Computed values

Within DFT-PBE, a (100)-oriented ferroelectric orthorhombic ZrO$_{2}$ surface (8.0 Å slab) is found to have a γ$_{surf}$ of 1.07 J/m^2. Experimentally, ZrO2 (amorphous) has a mean surface energy of 0.7 J/m² (surface enthalpy, derived from experimental data).

Within PET-OMAD-S (machine-learned potential), a (010)-oriented orthorhombic GaInAsSb surface in Pmm2 (15.4 Å slab) is found to have a γ$_{surf}$ of 0.48 J/m^2.

Within SevenNet-l3i5 (machine-learned potential), the (001) facet of stishovite (SiO$_{2}$) (6.7 Å slab) is found to have a γ$_{surf}$ of 2.56 J/m^2. In experiments on SiO2 (amorphous), the mean surface energy is 0.259 J/m² (296 K, heat of solution).

Within DFT-PBEsol, a (110)-oriented orthorhombic CoMnB$_{4}$ surface in Pmm2 (7.1 Å slab) is found to have a γ$_{surf}$ of 2.66 J/m^2.

Within SevenNet-l3i5 (machine-learned potential), a (001)-oriented tetragonal Cr$_{2}$VO$_{6}$ surface in P4$_{2}$/mnm (4.3 Å slab) is found to have a γ$_{surf}$ of 1.76 J/m^2.

a (001)-oriented CrB-type CaSi surface (11.7 Å slab) was studied in PET-MAD-S 1.6 (machine-learned potential), where its γ$_{surf}$ equals 0.91 J/m^2.

The (010) surface of MgZn3O4 in Cm (8.2 Å film) was studied in rigid-ion Morse (force field), where its γ$_{surf}$ equals 1.27 J/m^2.

The (101) surface of L10 PtPd in P4/mmm (13.5 Å film) was studied in EAM (force field), where its γ$_{surf}$ equals 1.90 J/m^2.

a (010)-oriented monoclinic Mo$_{2}$Ta$_{2}$AsP$_{3}$ surface in Cm (8.3 Å slab) was studied in PET-OMat-S (machine-learned potential), where its γ$_{surf}$ equals 2.24 J/m^2.

The (100) surface of NbReSi4 in C2/m (15.9 Å film) was studied in PET-OMat-S (machine-learned potential), where its γ$_{surf}$ equals 1.79 J/m^2.

The (111) surface of NiSi2 in Fm-3m (15.6 Å film) was studied in DFT-PBEsol, where its γ$_{surf}$ equals 1.22 J/m^2.

a (100)-oriented orthorhombic NiTiGeSi surface in Pmn2$_{1}$ (5.8 Å slab) was studied in DFT-PBEsol, where its γ$_{surf}$ equals 1.43 J/m^2.

Within SevenNet-0 (machine-learned potential), a (10$\bar{1}$1)-oriented rhombohedral AlCu$_{4}$ surface in R$\bar{3}$m (6.8 Å slab) is found to have a γ$_{surf}$ of 1.28 J/m^2.

Within PET-OMat-S (machine-learned potential), a (11$\bar{2}$0)-oriented hexagonal TiHfSbP surface in P6$_{3}$mc (3.7 Å slab) is found to have a γ$_{surf}$ of 1.03 J/m^2.

Within PBE+D3, a (11$\bar{2}$0)-oriented trigonal AlInN$_{2}$ surface in P3m1 (5.0 Å slab) (remark: doubtful: it includes the strain energy of another functional's geometry) is found to have a γ$_{surf}$ of 1.73 J/m^2.

a (111)-oriented cubic LaB$_{6}$ surface in Pm$\bar{3}$m (9.5 Å slab) was studied in PET-OMAD-S (machine-learned potential), where its γ$_{surf}$ equals 1.48 J/m^2.

Within DFT-PBE, a (11$\bar{2}$0)-oriented rhombohedral SnPbSe$_{2}$ surface in R$\bar{3}$m (8.7 Å slab) is found to have a γ$_{surf}$ of 0.20 J/m^2.

Within PW91, a (110)-oriented rutile TiO$_{2}$ surface (9.7 Å slab) (remark: doubtful: it includes the strain energy of another functional's geometry) is found to have a γ$_{surf}$ of 0.72 J/m^2. Experimentally, TiO2 (rutile, P42/mnm) has a mean surface energy of 2.2 J/m² (anhydrous surface).

Within PET-MAD-S 1.6 (machine-learned potential), a (001)-oriented C54 TiSi$_{2}$ surface (8.5 Å slab) is found to have a γ$_{surf}$ of 1.95 J/m^2.

Within CHGNet 0.3.0 (machine-learned potential), the (110) surface of rock-salt PbSe in Fm-3m (11.0 Å film) is found to have a γ$_{surf}$ of 0.17 J/m^2.

a (100)-oriented tetragonal Cu$_{2}$LaSi$_{2}$ surface in I4/mmm (8.2 Å slab) was studied in PET-MAD-S 1.6 (machine-learned potential), where its γ$_{surf}$ equals 1.44 J/m^2.

Within DFT-PBE, a (0001)-oriented hcp Sc surface (20.3 Å slab) (remark: doubtful: it includes the strain energy of another functional's geometry) is found to have a γ$_{surf}$ of 1.28 J/m^2.

The (001) surface of ZrGeSi in C2/c (6.8 Å film) was studied in PET-OMat-S (machine-learned potential), where its γ$_{surf}$ equals 1.43 J/m^2.

Within DFT-PBE, a (111)-oriented L12 Cu$_{3}$Pt surface (8.6 Å slab) is found to have a γ$_{surf}$ of 1.41 J/m^2.